Calculated properties

Compound  Theory  Remark  Thermochemical threshold at 0 K [eV]
Br⁻ production by DEA to gas-phase CBr3 with CBr2 as the neutral fragment  r2SCAN-D4//ωB97X-D3(BJ)  not checked against measurements  -0.85